* amorphous SiO2 with 4.1 OH per nm², reaction O-[C4H12NSi]* + Hf(OtBu)4 → O-Hf(OtBu)3* + [C4H12NSi]OtBu (Hf(OtBu)4 = tetrakis(tert-butoxo)hafnium) at a full inhibitor layer of bis(dimethylamino)dimethylsilane (bound by SiMe2(NMe2)2 + H* → SiC4H12N* + C2H7N; 2.1 per nm²), less one molecule per cell,, 1.45 nm² cell, gas at 10 Pa: transition-state theory on optB88-vdW//r²SCAN+rVV10 (remark: not checked against measurements; crowded by its periodic images; from a constrained structure, not a true saddle; one patch of a glass that a learned potential made; the reference layer relaxed to a lower form; the slab has a lower form; with estimated vibrations) log10 of the surface reaction rate constant relative to the adsorbed state, k in s⁻¹, T = 250 °C -7.2
* bare Mo(110) surface, ordered monolayer of the thiol C2H6S (R-SH → RS* + ½ H2, R = ethyl), molecular coverage 3.58 nm⁻², 1 per periodic cell: rev-vdW-DF2 (remark: this kind of calculation missed its lab check) SAM thickness (uncoated surface's top atom to molecules' top atom, H atoms excluded) 3.8 Å
* gas-phase dissociative ionization e⁻ + C6H5Cl → C6H4Cl⁺ (SMILES Clc1[c]cccc1) + H + 2 e⁻, parent molecule: chlorobenzene: B2GP-PLYP-D3(BJ)//ωB97X-D3(BJ) (remark: this method's mean absolute error is over its lab check's limit) thermochemical threshold at 0 K 13.47 eV
* HfSi₂ (space group Cmcm, No. 63), off-center N on the Si site, Si (4c), 1NN: Si, 2.58 Å: GGA-PBEsol (remark: not checked against measurements) formation energy above that of the most favorable N site, at the Hf-rich extreme where the formation energy of a native defect falls to zero 0.85 eV, formation energy above that of the most favorable N site, at the Si-rich extreme where the formation energy of a native defect falls to zero 2.35 eV, formation energy above that of the most favorable N site, for chemical potentials at the middle of their allowed range 1.02 eV